DFT results

## polar orthorhombic (Pca21) Hf0.5Zr0.5O2 with Y on 12.5% of the cation sites and Ta on 12.5% of the cation sites, stress-free, one quasi-random Hf12Zr12Y4Ta4O64 cell
HSE06 on r2SCAN+rVV10 geometries results
remark: not checked against measurements
theoretical band gap (counting any defect levels): 5.20 eV

## amorphous gallium-zinc oxide (2:1 Ga:Zn), O atom (bonded to 2 Ga and 1 Zn at 1.79 to 1.96 Å), pristine structure from quench run 1
r²SCAN results
remark: such values missed their lab check; a learned potential made the glass
quadrupole coupling C_Q of ¹⁷O: 5.86 MHz
field-gradient asymmetry η: 0.56

## gaseous Rh(CO)(PF3), name: carbonyl(trifluorophosphine)rhodium
ωB97M-V without VV10//ωB97X-D3(BJ) results
remark: not checked against measurements
mean static electronic polarizability: 11.2 Å³

## aqueous conversion of [Ga(C2H3N3)(OH)(H2O)4]²⁺ (octahedral, singlet, ligand bound by 1 ring N, protonated at ring N) to [Ga(C2H3N3)(OH)(H2O)3]²⁺ (trigonal bipyramidal, singlet, ligand bound by 1 ring N, protonated at ring N), balanced by liquid water; ligand, in any protonation state: 1,2,4-triazole
r2SCAN-D4/SMD//B3LYP-D4 with no outer waters results
remark: not checked against measurements
standard Gibbs energy change at 25 °C: 21.9 kJ/mol